First-principles data

In experiments on unstrained Zr (P63/mmc), the resistivity is 41 μΩ cm (293 K, soft).
Task: estimate the DFT-PBEsol result for alpha-Zr (space group P63/mmc) (+2.4% uniaxial strain along [11-20]).
Answer: electron-phonon resistivity at 300 K 60 μΩ-cm

In experiments on unstrained MoC (hexagonal), the resistivity is 50 μΩ cm.
Task: estimate the DFT-PBEsol result for WC-type molybdenum monocarbide (+0.75% uniaxial strain parallel to [11-20]).
Answer: electron-phonon resistivity at 300 K 8 μΩ-cm

Q: What does DFT-PBEsol give for W2Nb (space group P-3m1, No. 164) (in the unit cell of W2Mo)?
A: The electron-phonon resistivity at 300 K is 3 μΩ-cm.

Task: estimate the DFT-PBEsol result for epsilon-Ti2N (space group P42/mnm) (+3.6% biaxial strain in the (001) plane, other dimensions held).
Answer: electron-phonon resistivity at 300 K 30 μΩ-cm

Task: estimate the DFT-PBEsol result for CaPt5 (space group P6/mmm, No. 191) (remark: doubtful).
Answer: electron-phonon resistivity at 300 K 16 μΩ-cm

Task: estimate the DFT-r2SCAN result for AuCd (space group P6_3/mmc, No. 194) (in the unit cell of AuSn).
Answer: electron-phonon resistivity at 300 K 6 μΩ-cm

Task: estimate the DFT-PBEsol result for hexagonal rhenium diboride (pressurized to 16 GPa).
Answer: electron-phonon resistivity at 300 K 5 μΩ-cm

Task: estimate the DFT-PBEsol result for sudburyite (PdSb) (space group P63/mmc).
Answer: electron-phonon resistivity at 300 K 14 μΩ-cm

Task: estimate the DFT-PBEsol result for B2 CoGa (space group Pm-3m).
Answer: electron-phonon resistivity at 300 K 7 μΩ-cm

Task: estimate the DFT-PBEsol result for HfScN2 (space group P4/mmm, No. 123) (1:1 superlattice) (remark: doubtful).
Answer: electron-phonon resistivity at 300 K 9 μΩ-cm

Q: What does DFT-PBEsol give for TiW3Al2C2 (space group P3m1, No. 156)?
A: The electron-phonon resistivity at 300 K is 30 μΩ-cm.

As measured, unstrained HfB2 (P6/mmm) has a resistivity of 11 μΩ cm.
Task: estimate the DFT-PBEsol result for AlB2-type HfB2 (space group P6/mmm) (+3% shear strain between [1-100] and [11-20]).
Answer: electron-phonon resistivity at 300 K 5 μΩ-cm